Simulation summary

Formula & Space group & Method & Result \\
\hline
Ru6Ga5Ge & P-3m1, #164 & r2SCAN & theoretical density 10.54 g/cc; energy above the convex hull of competing phases 0 meV/atom; cohesive energy 4.98 eV/atom; DOS at the Fermi level 0.82 per eV per atom \\
SrLaMgTaO6 & P21, #4 & r2SCAN & theoretical density 6.90 g/cc; energy above the convex hull of competing phases -16 meV/atom; cohesive energy 6.65 eV/atom \\